DFT results

With r²SCAN+rVV10, we obtain for Mg$_4$Sn$_{11}$Te$_{16}$ (magnesium tin telluride) (#123) a total magnetic moment per atom of 0.0 μ_B/atom.

With r²SCAN+rVV10, we obtain for V$_3$F$_{14}$ (vanadium fluoride) (#87) a ρ of 2.92 g/cc, a ΔE vs. competing phases of 60 meV per atom and a cohesive energy E$_c$ of 4.54 eV atom⁻¹.